Simulation summary

Compound  System  Method  Remark  Trap charge state in equilibrium with E_F at E_v of 4H-SiC [e]  Equilibrium charge state at E_F = E_C in 4H-SiC [e]
interstitial H near the interface of nitrided SiO2 on the polar faces of 4H-SiC  1.0 Å into the amorphous SiO2 from interface 2, the C face, (000-1), of 4H-SiC against nitrided SiO2, bonded to 1 O at charge +1, bonded to 1 O at charge -1  TASK  one site in one model; shallow levels aren't counted; the H stays a proton, with its electrons on the stack's own atoms  1  -1